gaspéite (NiCO3)
functional: r²SCAN+U shifted to the HSE06 gap
direct-transition absorption onset at α = 1 × 10⁴ cm⁻¹: 5.41 eV
calculated optical absorption onset relative to Eg: 0.03 eV
direct-transition absorption onset at α = 10 × 10⁴ cm⁻¹: 5.55 eV
589 nm absorption coefficient due to k-conserving transitions: 0.00 per μm
maximum theoretical PV efficiency for a 0.5-micrometer-thick absorber (direct absorption only): 0.0 %

Ti6WAl5 in Cmmm
functional: r2SCAN
bulk resistivity times mean free path along the axis where the product is largest: 19.0 ×10⁻¹⁶ Ω m²

PuWO6 in R-3
functional: r2SCAN
CBM effective mass: 2.30 m_e

Zr6Ni20P13 in P-6
functional: r2SCAN
Zr-4d N(EF) per eV per Zr atom: 0.63
Ni-3d N(EF) per eV per Ni atom: 0.51
P-3p N(EF) per eV per P atom: 0.23

Na5Co2S4Br in I4mm
functional: r2SCAN
energy separation to the next valence band of the same spin: 0.00 eV

Pt3V2S8 in Pbam
functional: r2SCAN
dE_g/dP: -41.9 meV/GPa
calculated band gap volume deformation potential: 1.47 eV
calculated logarithmic volume derivative of the minimum direct bandgap: 1.17 eV
inverse volume compressibility: 35.0 GPa

Zr2CAs in P63/mmc
functional: r2SCAN
ε1 at 633 nm: 7.9
ε″(633 nm): 14

CaSc2Te4 in Imma
functional: r²SCAN+rVV10
rigidity modulus: 27.3 GPa
Young's modulus: 67.1 GPa
Poisson's ratio: 0.23
density: 4.91 g cm⁻³
inverse volume compressibility: 41.3 GPa
universal anisotropy index A^U: 0.51